DFT results

InGaZnO₄ (amorphous, quench rate = 3 K/ps), Ga atom (bonded to 5 O and 1 H; to 5 O without the defect; 2.03 Å from the defect) at interstitial H (charge -1; as H on metal; nearest metals Zn at 1.8 Å, Zn at 2.0 Å, Ga at 2.0 Å, Ga at 2.8 Å and Zn at 3.1 Å) by LAK on r2SCAN geometries (remark: such values missed their lab check; a learned potential made the glass; usually not the lowest form at this charge) → C_Q (e²qQ/h) of ⁷¹Ga 13.3 MHz